Computed values

According to r2SCANh, lead zinc tungstate in R3, rhombohedral has a theoretical band-gap energy of 3.56 eV.
According to r2SCAN, As3Be3Sc in P63/mmc, hexagonal has an E_form of -0.56 eV/atom.
According to vdW-DF-cx, LiPb2NbO5 in Pmm2 has an average volume per atom of 14.9 Å³ per atom.
According to r2SCAN, Pb3SnTe4 in P4/mmm has an E_form of -0.44 eV/atom.